When CdMn4S5 in R-3m (+1.5% biaxial strain in the (0001) plane) is calculated with PBEsol, the volume is 16.4 Å³/atom.